{"formula": "intermediate of the gas-phase ligand exchange Ru(Me-amd)2(CO)2 + AlH3 → RuH(Me-amd)(CO)2 + AlH2(Me-amd)", "case": "singlet, with both the old and the new bonds; Me-amd: N,N'-dimethylacetamidinate", "xc": "ωB97M-V//ωB97X-D3(BJ)", "remark": "not checked against measurements", "enthalpy at 298 K relative to the separated reactants [kJ/mol]": -222.4}
{"formula": "gas-phase complex formed between MoCl5 and cyclic OSiH2OSiH2 before they react to yield Mo(OSiH2OSiH2Cl)Cl4", "case": "doublet; second reactant: a molecular model of a siloxane ring of two Si; surface modeled: silica", "xc": "PW6B95-D3(BJ)//ωB97X-D3(BJ)", "remark": "not checked against measurements", "enthalpy at 298 K relative to the separated reactants [kJ/mol]": -84.4}
{"formula": "product complex for the gas-phase ligand-exchange reaction Ir(CH2CHCH2)(CO)3 + BH3 → IrH(CO)3 + BH2CH2CHCH2", "case": "total electron spin 0", "xc": "ωB97M-V//ωB97X-D3(BJ)", "remark": "not checked against measurements", "enthalpy at 298 K relative to the separated reactants [kJ/mol]": -97.7}
{"formula": "reactant complex of the gas-phase reaction CoCp(CO) + Si(OH)(NH2)3 → CoH(OSi(NH2)3)Cp(CO)", "case": "triplet; second reactant: a molecular model of a silanol on nitride; surface modeled: silicon nitride", "xc": "ωB97M-V//ωB97X-D3(BJ)", "remark": "not checked against measurements", "enthalpy at 298 K relative to the separated reactants [kJ/mol]": -64.3}
{"formula": "reactant-complex minimum on the gas-phase potential energy surface for MoOF4 + Si(OSiH3)3 → MoOF3 + SiF(OSiH3)3", "case": "doublet; second reactant: a molecular model of an E′ centre, which is a threefold Si with an unpaired electron; surface modeled: silica", "xc": "r²SCAN-D4//ωB97X-D3(BJ)", "remark": "not checked against measurements", "enthalpy at 298 K relative to the separated reactants [kJ/mol]": -49.9}
{"formula": "pre-reactive complex in the gas-phase reaction of MoCl5 with (CH3)3CNH2 forming Mo((CH3)3CNH)Cl4 and HCl", "case": "multiplicity = 2", "xc": "PW6B95-D3(BJ)//ωB97X-D3(BJ)", "remark": "not checked against measurements", "enthalpy at 298 K relative to the separated reactants [kJ/mol]": -114.7}
{"formula": "the reactant complex of the gas-phase oxidative addition MoCp2 + Si2H6 → Mo(SiH3)2Cp2", "case": "triplet", "xc": "ωB97M-V//ωB97X-D3(BJ)", "remark": "not checked against measurements", "enthalpy at 298 K relative to the separated reactants [kJ/mol]": -13.1}
{"formula": "reactant-side complex along the gas-phase abstraction path from MoO2I2 + CH3 to MoO2I + CH3I", "case": "multiplicity = 2", "xc": "r²SCAN-D4//ωB97X-D3(BJ)", "remark": "not checked against measurements", "enthalpy at 298 K relative to the separated reactants [kJ/mol]": 17.0}
{"formula": "reactant complex of the gas-phase reaction HfCpCl3 + cyclo[NHSiH2NHSiH2] → Hf(cyclo[NSiH2NHSiH2])Cl3 + CpH", "case": "singlet; second reactant: a molecular model of a silazane ring of two Si; surface modeled: silicon nitride", "xc": "ωB97M-V//ωB97X-D3(BJ)", "remark": "not checked against measurements; a structure keeps a stray imaginary mode", "enthalpy at 298 K relative to the separated reactants [kJ/mol]": -55.2}
{"formula": "pre-reaction complex of the gas-phase oxidative addition Rh(CH2CHCH2)(CO) + Si2H6 → Rh(CH2CHCH2)(SiH3)2(CO)", "case": "total electron spin 0", "xc": "r²SCAN-D4//ωB97X-D3(BJ)", "remark": "not checked against measurements", "enthalpy at 298 K relative to the separated reactants [kJ/mol]": -158.9}
{"formula": "an intermediate of the gas-phase ligand exchange Co(CH2CHCH2)(CO)3 + Al(CH3)2Cl → CoCl(CO)3 + Al(CH2CHCH2)(CH3)2", "case": "singlet, with both the old and the new bonds", "xc": "PW6B95-D3(BJ)//ωB97X-D3(BJ)", "remark": "not checked against measurements", "enthalpy at 298 K relative to the separated reactants [kJ/mol]": 0.2}
{"formula": "pre-reaction complex of the gas-phase oxidative addition Ru(C6H6) + SiH2Cl2 → RuH(SiHCl2)(C6H6)", "case": "2S+1 = 3", "xc": "r²SCAN-D4//ωB97X-D3(BJ) (ωB97X-V for some structures)", "remark": "not checked against measurements", "enthalpy at 298 K relative to the separated reactants [kJ/mol]": -13.5}
{"formula": "product complex of the gas-phase protolysis Pt(MeCp)(CH3)3 + HCl → Pt(CH3)3Cl + MeCpH", "case": "singlet; MeCpH: 1-methylcyclopentadiene", "xc": "ωB97M-V//ωB97X-D3(BJ)", "remark": "not checked against measurements", "enthalpy at 298 K relative to the separated reactants [kJ/mol]": -27.4}
{"formula": "Al(CH3)3···Si(OOH)(OSiH3)3 reactant complex leading to Al(OOSi(OSiH3)3)(CH3)2 and CH4 in the gas phase", "case": "singlet; second reactant: a molecular model of a hydroperoxide; surface modeled: silica", "xc": "PW6B95-D3(BJ)//ωB97X-D3(BJ)", "remark": "not checked against measurements", "enthalpy at 298 K relative to the separated reactants [kJ/mol]": -79.6}
{"formula": "product complex of the gas-phase protolysis RuCp2 + N2H4 → Ru(NH2NH)Cp + CpH", "case": "total electron spin 0", "xc": "ωB97M-V//ωB97X-D3(BJ)", "remark": "not checked against measurements", "enthalpy at 298 K relative to the separated reactants [kJ/mol]": 127.4}
{"formula": "reactant complex of the gas-phase reaction CH3CH2OH + Si(OH)3(Si(OH)3) → SiH(OH)3 + Si(OH)3(OCH2CH3)", "case": "singlet; second reactant: a molecular model of an oxygen vacancy, which is an Si-Si bond; surface modeled: silica", "xc": "PW6B95-D3(BJ)//ωB97X-D3(BJ)", "remark": "not checked against measurements", "enthalpy at 298 K relative to the separated reactants [kJ/mol]": -43.1}